## tetragonal RbBr2I (No. 123)
GW (G₀W₀@LDA) results
calculated band gap: 2.40 eV

## NaCl (sodium chloride), constrained to the NaBr lattice
PBE+D3(BJ) results
calculated band gap: 4.62 eV
experiment: unstrained NaCl (rock-salt, Fm-3m): band gap 8.5 eV (approximate)

## rhombohedral ordered Cd0.5Hg0.5S0.5Se0.5 (No. 160), -4.5% biaxial (0001) strain at constant perpendicular cell length
vdW-DF-cx results
remark: doubtful: the gap is so narrow that the bands may be crossed or inverted
calculated band gap: 0.11 eV

## hexagonal SiSe2 (silicon diselenide) (No. 180)
r2SCAN results
calculated band gap: 1.27 eV
experiment: SiSe2 (phase not stated): band gap 2.4 eV

## monoclinic SnGe4Si7 (No. 8), +1.5% strain applied along the [010] axis
PBE results
calculated band gap: 0.32 eV

## tetragonal SrY2Si2 (No. 99), -2% strain applied along the [001] axis
B3LYP results
remark: doubtful: the step to a band edge, which was taken from another method's bands, may not hold here
calculated band gap: 0.94 eV

## rhombohedral MnS (manganese(II) sulfide) (No. 166), -0.8% strain applied along the [0001] axis
revPBE+U results
calculated band gap: 2.37 eV

## CuPt-ordered InP0.5As0.5 (No. 160)
PBEsol results
remark: doubtful: the gap is so narrow that the bands may be crossed or inverted
calculated band gap: 0.04 eV

## SnSiO4 (Cmmm), +1.6% biaxial strain in the (100) plane, other dimensions held
GW (G₀W₀@PBE) results
calculated band gap: 3.19 eV

## hexagonal KAu5 (No. 191)
SCAN results
calculated band gap: 0.00 eV

## rhombohedral V5C2N3 (No. 166), at a pressure of 8 GPa
LDA results
calculated band gap: 0.00 eV

## tetragonal InSe (indium monoselenide) (No. 140), constrained to the InTe lattice
r2SCAN results
calculated band gap: 0.74 eV
experiment: unstrained InSe (ε and β): band gap 1.25 eV (298 K, direct, approximate)